Calculated properties

## monoclinic Hf2Pt3S7Se3 (Cm)
r2SCAN+D3(BJ) results
formation energy from the elements: -0.94 eV atom⁻¹

## Y8Ge3Se5 (R-3m)
PBEsol results
formation energy from the elements: -1.60 eV atom⁻¹

## orthorhombic TaMoRuCo4Rh (Amm2)
HSE06 results
formation energy from the elements: 0.17 eV atom⁻¹

## monoclinic HfZr3Pt4Al2Bi2 (C2)
vdW-DF results
remark: doubtful: it includes the strain energy of another functional's geometry
formation energy from the elements: -0.85 eV atom⁻¹

## Cd3ZnS3Te (Cm)
HSE06 results
formation energy from the elements: -0.72 eV atom⁻¹

## rhombohedral Ru2Ni3Cu2 (R3m)
PBEsol results
formation energy from the elements: 0.13 eV atom⁻¹

## MoCuAl2 (P4/mmm)
PBEsol results
formation energy from the elements: -0.23 eV atom⁻¹

## monoclinic Mn3Fe6CoNi5 (Cm)
PBEsol results
remark: doubtful
formation energy from the elements: 0.01 eV atom⁻¹

## orthorhombic MgCd2Y3PtCu2 (Amm2)
PET-OMat-S (machine-learned potential) results
formation energy from the elements: -0.47 eV atom⁻¹

## tetragonal Sc4HfPd5 (P4/mmm)
PBEsol results
formation energy from the elements: -0.84 eV atom⁻¹

## ScCu2Si (Cmcm)
LDA results
remark: doubtful: it includes the strain energy of another functional's geometry
formation energy from the elements: -0.49 eV atom⁻¹

## monoclinic Y2Ni2AlGa3 (Cm)
LDA results
remark: doubtful: it includes the strain energy of another functional's geometry
formation energy from the elements: -0.70 eV atom⁻¹

## tetragonal Ca2Pd4Ga3Si (P-4m2)
PBEsol results
formation energy from the elements: -0.74 eV atom⁻¹

## orthorhombic Cd5ZnS4Te2 (Pmm2)
vdW-DF results
formation energy from the elements: -0.71 eV atom⁻¹

## Mo3VTe2Se6 (Pm)
MACE-MPA-0 (machine-learned potential) results
remark: doubtful: it includes the strain energy of another functional's geometry
formation energy from the elements: -0.54 eV atom⁻¹

## monoclinic Hf3ZrSeTe7 (Cm), 2D sheet, thickness 1 layer
vdW-DF results
remark: doubtful: it includes the strain energy of another functional's geometry
formation energy from the elements: -0.85 eV atom⁻¹

## monoclinic RhSnTe (P21/c)
PBEsol results
formation energy from the elements: -0.52 eV atom⁻¹

## tetragonal Mg4ZnSn3 (P4/mmm)
rev-vdW-DF2 results
remark: doubtful: it includes the strain energy of another functional's geometry
formation energy from the elements: -0.04 eV atom⁻¹

## Zr6CN4O (C2)
PBEsol results
formation energy from the elements: -1.92 eV atom⁻¹

## orthorhombic InGa3As2Sb2 (Fmm2)
PET-MAD-S 1.6 (machine-learned potential) results
formation energy from the elements: -0.30 eV atom⁻¹

## orthorhombic Nb2Co3Ag (Ama2)
r²SCAN results
formation energy from the elements: 0.28 eV atom⁻¹

## Dy3PdIn5 (P-62m)
PBEsol results
formation energy from the elements: -0.62 eV atom⁻¹

## monoclinic In3SbS6 (P21/m)
PBEsol results
formation energy from the elements: -0.51 eV atom⁻¹

## orthorhombic WMoIrAg (Pmma)
HSE06 results
remark: doubtful: it includes the strain energy of another functional's geometry
formation energy from the elements: 0.21 eV atom⁻¹

## monoclinic ScHf2Zr3N6 (C2/m)
r2SCAN+SOC results
remark: doubtful: it includes the strain energy of another functional's geometry
formation energy from the elements: -2.00 eV atom⁻¹

## monoclinic SrCaAg (C2/m)
HSE06 results
remark: doubtful: it includes the strain energy of another functional's geometry
formation energy from the elements: -0.19 eV atom⁻¹

## monoclinic KOsOCl4 (C2/m), 2D sheet, thickness 1 layer
HSE06+D3(BJ) results
remark: doubtful: it includes the strain energy of another functional's geometry
formation energy from the elements: -1.00 eV atom⁻¹

## triclinic RbSbS2 (P-1)
LDA results
remark: doubtful: it includes the strain energy of another functional's geometry
formation energy from the elements: -0.77 eV atom⁻¹

## hexagonal Co6BSiGe (P-6)
r²SCAN results
remark: doubtful
formation energy from the elements: -0.14 eV atom⁻¹

## orthorhombic Ta2NbW9 (Immm)
SOGGA11 results
formation energy from the elements: -0.08 eV atom⁻¹

## Sc2HfGe2 (P4/mbm)
AM05 results
remark: doubtful: it includes the strain energy of another functional's geometry
formation energy from the elements: -0.77 eV atom⁻¹

## trigonal Co6NiCu3 (P3m1)
MACE-MPA-0 (machine-learned potential) results
formation energy from the elements: 0.07 eV atom⁻¹